Simulation summary

Q: What does PBE0 give for InSc2N3 [I4/mmm] (+0.75% (001) biaxial strain)?
A: The calculated energy band gap is 2.34 eV.

Q: What does GGA-PBE give for epsilon-ZrH2 [I4/mmm]?
A: The calculated energy band gap is 0.00 eV.

Experimentally, Al0.5In0.5N (alloy, wurtzite, P63mc) has an optical gap of 2.56 eV (film, sputtered on sapphire, degenerate n-type 10^20-10^21 cm-3, Burstein-Moss shifted).
Q: What does GGA-PBE give for AlInN2 [P3m1] (-0.8% (0001) biaxial strain)?
A: The calculated energy band gap is 0.86 eV.

Task: estimate the r²SCAN result for SnGaAg [R3m].
Answer: calculated energy band gap 0.00 eV